Computed values

formula; space group; method; result
Sc₂Te₂S₂O₁₃; P1̄, No. 2; DFT-r2SCAN; non-SOC r2SCAN band gap 4.21 eV
Cs4CdF6; R-3c; DFT-HSE06; "computed minimum vertical gap between the valence and conduction bands 6.73 eV; computed E_g (with SOC) 6.72 eV"
Al₄CoMn₃; P4/mmm, No. 123; DFT-r2SCAN; "volume scaling exponent of the magnetic moment 1.49; incompressibility K 99.2 GPa"
Cs2SiSe4; C2/m; r²SCAN+rVV10; "shortest Si–Se bond length 2.20 Å; shortest Cs–Se bond length 3.61 Å"